First-principles data

Within r2SCANh, rhombohedral Rb4Hf4Ge3O16 (#160) is found to have a computed E_g (direct) of 4.35 eV, a mass density of 4.60 g/cm^3 and an energy relative to competing phases of 56 meV/atom.

CuZnTa2O7 (Pca21) was studied in r2SCAN+U, where its computed E_g (direct) equals 2.06 eV.